DFT results

a wurtzite ZnSe(10-10) slab (13.8 Å film) was studied in HSE06@PBE, where its electron affinity equals 3.65 eV. When ZnSe (F-43m) is measured, the electron affinity is 4.09 eV (300 K).
a beta-NaS(11-20) slab (P63/mmc) (9.0 Å film) was studied in HSE06@PBE, where its electron affinity equals 2.32 eV.